DFT results

LiGeP (space group R3m)
functional: DFT-LDA
remark: doubtful: the gap is so narrow that the bands may be inverted
conduction-band effective mass: 0.29 m₀

Ca₂Cu₄SeS₃ (space group Cm)
functional: r²SCAN-L
conduction-band effective mass: 0.20 m₀

Si₂SSe₃ (space group Cm)
functional: r²SCAN+rVV10
conduction-band effective mass: 0.75 m₀

LiCd₂InS₄ (space group I-42m)
functional: r2SCAN meta-GGA
conduction-band effective mass: 0.23 m₀

Li₂CaSnTe₂Se₂ (space group Fmm2)
functional: DFT (PBEsol)
remark: doubtful
conduction-band effective mass: 0.43 m₀

barium titanium trisulfide (space group R-3c)
functional: r2SCAN meta-GGA
remark: doubtful: the gap is so narrow that the bands may be inverted
conduction-band effective mass: 0.28 m₀

CsLuSeTe (space group R3m)
functional: DFT (PBEsol)
conduction-band effective mass: 0.41 m₀

CuZnCl₃ (space group Cmc2₁)
functional: rVV10
conduction-band effective mass: 0.33 m₀

In2SnI4 (space group C2/m)
functional: DFT (PBEsol)
remark: doubtful
conduction-band effective mass: 0.39 m₀

Mg₇Se₂Te₅ (space group R3m)
functional: DFT (PBEsol)
conduction-band effective mass: 0.20 m₀

MgAg₂SnS₄ (space group P-42m)
functional: r2SCAN meta-GGA
conduction-band effective mass: 0.20 m₀

Sc₂GeS (space group I-42d)
functional: r2SCAN meta-GGA
conduction-band effective mass: 2.08 m₀